Computed values

harmonic transition-state theory on rev-vdW-DF2 predicts that IrO(chd)* dissociation to IrO* + chd* on the (211) surface of iridium (chd: 1,3-cyclohexadiene) (remark: this method missed its lab check on barriers; an adsorbate's ring lies on the surface, and has nearly left its metal; DFT didn't follow the whole path) has a base-10 logarithm of the forward reaction rate constant in s⁻¹ at 200 °C of 12.0, a base-10 logarithm of the forward reaction rate constant in s⁻¹ at 300 °C of 12.1 and a base-10 logarithm of the forward reaction rate constant in s⁻¹ at 400 °C of 12.2. harmonic transition-state theory on rev-vdW-DF2 predicts that SiH(CH3)3* → SiH(CH3)2* + CH3* on Mo(110) with 7.1 CH3/nm² preadsorbed (1.12 nm² surface supercell) (remark: this method missed its lab check on clean surfaces' barriers; the layer rearranges into a higher form than its reference, and a lower one may exist; only an estimate, as no saddle converged; may be too fast, as any rise to the separated fragments isn't counted) has a base-10 logarithm of the forward reaction rate constant in s⁻¹ at 200 °C of -12.8, a base-10 logarithm of the forward reaction rate constant in s⁻¹ at 300 °C of -8.9, a base-10 logarithm of the forward reaction rate constant in s⁻¹ at 400 °C of -6.2 and a log10 of the reactive uptake coefficient at 300 °C, excluding site blocking by the layer of -22.0. harmonic transition-state theory on RPBE//rev-vdW-DF2 predicts that the reaction Hf(CH3O)(MeCp)* → Hf(MeCp)* + CH3O* on Si-terminated HfSi(210) (axes b < c < a) has a base-10 logarithm of the forward reaction rate constant in s⁻¹ at 200 °C of -3.2, a base-10 logarithm of the forward reaction rate constant in s⁻¹ at 300 °C of -0.3, a base-10 logarithm of the forward reaction rate constant in s⁻¹ at 400 °C of 1.7 and a log10 of the reverse rate coefficient in s⁻¹ per surface site at 300 °C, for unit coverages of the reacting species of 5.1. harmonic transition-state theory on r2SCAN+rVV10//rev-vdW-DF2 gives the reaction Rh(C2H4)2(acac)* + H* → Rh(C2H4)2* + Hacac* on Rh(111) precovered with 10.2 H per nm² (1.57 nm² cell, Hacac: acetylacetone (enol), acac: acetylacetonate) (remark: the same calculation in rev-vdW-DF2 missed its lab check on clean surfaces' barriers; only an estimate, as no saddle converged; the slab's lower magnetic state isn't used; may be too fast, as any rise to the separated fragments isn't counted) a common logarithm of the rate constant of the forward reaction in s⁻¹ per site, at 200 °C and unit coverages of 0.9, a common logarithm of the rate constant of the forward reaction in s⁻¹ per site, at 300 °C and unit coverages of 3.5 and a common logarithm of the rate constant of the forward reaction in s⁻¹ per site, at 400 °C and unit coverages of 5.3. harmonic transition-state theory on RPBE//rev-vdW-DF2 gives the reaction Ru(C2H5)Cp(CO)2* → Ru(C2H4)Cp(CO)2* + H* on Ru(10-15) precovered with 8.9 O per nm² (1.69 nm² surface supercell) (remark: the layer rearranges into a higher form than its reference, and a lower one may exist; the layer has a lower arrangement that the search missed; the search may have missed a lower arrangement of the layer; may be too fast, as any rise to the separated fragments isn't counted; further bonds break past the saddle) a base-10 logarithm of the forward reaction rate constant in s⁻¹ at 200 °C of -7.3, a base-10 logarithm of the forward reaction rate constant in s⁻¹ at 300 °C of -3.8 and a base-10 logarithm of the forward reaction rate constant in s⁻¹ at 400 °C of -1.4. harmonic transition-state theory on optB88-vdW//rev-vdW-DF2 predicts that the reaction cyclo[CCHCHCHCHCH]* → cyclo[CCCHCHCHCH]* + H* on Si/Ti-terminated C54-TiSi2(131) (axes a < b < c) (remark: the same calculation in rev-vdW-DF2 missed its lab check on barriers) has a base-10 logarithm of the forward reaction rate constant in s⁻¹ at 200 °C of 4.6, a base-10 logarithm of the forward reaction rate constant in s⁻¹ at 300 °C of 6.1, a base-10 logarithm of the forward reaction rate constant in s⁻¹ at 400 °C of 7.1 and a log10 of the reverse rate coefficient in s⁻¹ per surface site at 300 °C, for unit coverages of the reacting species of 6.8. harmonic transition-state theory on optB88-vdW//rev-vdW-DF2 predicts that the formation of Ni(CH2CHCH2)(CH2CHCH)* and H* from Ni(CH2CHCH2)2* on the Al/Ni-terminated NiAl(110) slab with CH2CHCH2 preadsorbed at a surface density of 2.1 nm⁻² (0.94 nm² surface supercell) (remark: the same calculation in rev-vdW-DF2 missed its lab check on clean surfaces' barriers; may be too fast, as any rise to the separated fragments isn't counted) has a base-10 logarithm of the forward reaction rate constant in s⁻¹ at 200 °C of 8.0, a base-10 logarithm of the forward reaction rate constant in s⁻¹ at 300 °C of 9.1 and a base-10 logarithm of the forward reaction rate constant in s⁻¹ at 400 °C of 9.9. harmonic transition-state theory on rev-vdW-DF2 gives N(CH3)2* → CH3NCH2* + H* on Al-terminated Al3Ta(110) with 17.2 Al/nm² preadsorbed (1.4 nm² surface supercell) (remark: this method missed its lab check on clean surfaces' barriers; the barrier may be too high, as the path starts above the reactants' lowest state; the saddle has no imaginary mode on a rigid slab) a base-10 logarithm of the forward reaction rate constant in s⁻¹ at 200 °C of -3.7, a base-10 logarithm of the forward reaction rate constant in s⁻¹ at 300 °C of -0.6 and a base-10 logarithm of the forward reaction rate constant in s⁻¹ at 400 °C of 1.6.